Calculations on PtPd2Ga [#123] with r2SCAN+SOC yield a formation energy of -0.45 eV/atom.
Calculations on AgAlS2 [#33] with HSE06 yield a formation energy of -0.91 eV/atom.
With MACE-MPA-0+D3(BJ) (machine-learned potential), we obtain for CsLiCdTe2 [#119] a formation energy of -0.88 eV/atom.
With PBEsol, we obtain for ScSn2TaO6 [#38] a formation energy of -2.39 eV/atom.
With vdW-DF-C09, we obtain for Cd3HgZn2Te6 [P3m1] a formation energy of -0.24 eV/atom.
With PET-OMat-S (machine-learned potential), we obtain for In4NPSbAs [#82] a formation energy of -0.05 eV/atom.
With mBEEF, we obtain for CdIn2SiP4 [#121] (remark: doubtful: it includes the strain energy of another functional's geometry) a formation energy of -0.28 eV/atom.
Calculations on Zr3HfN2 [Amm2] with WC (remark: doubtful: it includes the strain energy of another functional's geometry) yield a formation energy of -1.38 eV/atom.
Calculations on La3In2Ga [#164] with r2SCAN yield a formation energy of -0.62 eV/atom.
With r2SCAN, we obtain for CaNi2Si [#194] a formation energy of -0.55 eV/atom.
Calculations on HfWGaC [#164] with PET-OMAD-S (machine-learned potential) yield a formation energy of -0.39 eV/atom.
With SevenNet-0 (machine-learned potential), we obtain for RhIn2 [#140] a formation energy of -0.39 eV/atom.
Calculations on V2W3 [#166] with HSE06 yield a formation energy of -0.11 eV/atom.
Calculations on ZrVS4 [P2/m] with LDA (remark: doubtful: it includes the strain energy of another functional's geometry) yield a formation energy of -1.23 eV/atom.
With RPA@r2SCAN, we obtain for NaCaLaH6 [#143] a formation energy of -0.55 eV/atom.
Calculations on BaLa2Ru [#160] with LAK (remark: doubtful: it includes the strain energy of another functional's geometry) yield a formation energy of -0.14 eV/atom.